Simulation summary

According to r2SCAN shifted to the HSE06 gap+SOC, Zn3BeTe4 (I-42m) has a refractive index at long wavelengths of 2.70, an electronic permittivity of 7.31, a refractive index at 589 nm of 2.94, a birefringence at long wavelengths of 0.009, a birefringence at 589 nm of 0.013 and an onset of direct absorption at 1 per μm of 2.62 eV.